Computed values

DFT (LDA) run on AgCsO2Pd in C2/m (remark: doubtful: the gap is so narrow that the bands may be crossed or inverted) finished: calculated bandgap = 0.04 eV
PET-OMat-S (machine-learned potential) run on Pd4Se in P-42_1c, (001) plane strained biaxially by -1% finished: lowest zone-center optical phonon frequency (negative if imaginary) = 64.66 1/cm
DFT-r2SCAN run on PtRb2S2 in Immm finished: static dielectric constant = 8.2
WC run on zinc blende GeSi, +1.5% axial strain in the [110] direction finished: atomic volume = 21.6 Å³/atom